r²SCAN+rVV10 gives SrRu4Bi12 (Im-3) a real dielectric function ε_1(633 nm) of 11 and an imaginary part of the dielectric function at 633 nm of 35.
r²SCAN+U+rVV10 predicts that Fr2MoOCl5 (I4mm) has an absolute local spin moment on Mo including SOC of 0.42 μ_B.
r²SCAN+U gives Li5FeBr8 (Cmmm) a nearest-neighbour bond length d(Fe–Br) of 2.57 Å and a nearest-neighbour bond length d(Li–Br) of 2.65 Å.
DFT (r2SCAN) gives ZrMn4As2 (P42/mnm) an average volume per atom of 15.0 Å^3/atom.
DFT (r2SCAN) gives Zr5TiZn3 (P6_3/mcm) an average volume per atom of 19.6 Å^3/atom.
DFT (r2SCAN) gives Tl6TeO6 (R-3) a Bader partial charge averaged over Tl sites of 0.67 e, a Bader partial charge averaged over Te sites of 3.33 e and a Bader partial charge averaged over O sites of -1.23 e.
r²SCAN+rVV10 predicts that Cu2HgI2Cl2 (P2) has an E_f of -0.46 eV atom⁻¹.
hybrid DFT (HSE06) predicts that RbK2ZnH5 (I4/mcm) has a theoretical smallest valence-to-conduction band separation at the same k-point of 4.55 eV and a theoretical E_g (with SOC) of 4.50 eV.
r²SCAN+rVV10 gives Y2Se (P-3m1) a d ln M/d ln V of -0.18 and a B of 62.1 GPa.
DFT (r2SCAN) predicts that Hf4SnC2Sb (P-6m2) has a CIE 1976 lightness of 74, a CIELAB a* (+ red, − green) of 6, a color parameter b* of -1 and a chroma C* of 6.
DFT (r2SCAN) predicts that Sc3Cu4Ge4 (Immm) has a CIE 1976 lightness of 76, a CIELAB a* (+ red, − green) of 0.00, a color parameter b* of 0.00 and a chroma C* of 1.
r²SCAN+U+rVV10 predicts that Tl2MoOF5 (I4mm) has a valence-band hole effective mass within the ab plane of 22 mₑ and a c-axis hole effective mass of 14 mₑ.